First-principles data

At the r2SCAN level, Sr2Ca3O5 in C2/m shows a volume of 15.1 Å³/atom.

At the HSE06 level, Ba3Mn4Zn4As4Te5 in P-4m2 shows a calculated least direct gap of 1.24 eV and a calculated band gap with spin-orbit coupling of 1.14 eV.

At the r²SCAN+U level, MnBe4O5 in Cmc2_1 shows a volume of 7.8 Å³/atom.

According to the RPA on the bulk modulus (on r²SCAN's orbitals), Ti5MoC2N4 in R3m has a bulk modulus by the RPA of 292 GPa.

At the optB86b-vdW level, BiKO2 in Fdd2 shows a calculated band gap of 2.56 eV.

According to r2SCAN, TiW4SiB2 in I4/mcm has a bulk modulus of 302 GPa.

At the r2SCAN level, Pt2TiSc in P-1 (remark: the magnetic order is undecided) shows a largest atomic moment of 0.49 μB, a magnetisation of 0.00 T, a size of the spin polarisation at Fermi level of 0.00 % and a lead of parallel spins over the best other order of -1 meV per magnetic atom.

At the r2SCAN level, Ti2AlAgO6 in R-3 shows a magnetic moment of 0.00 μB/atom.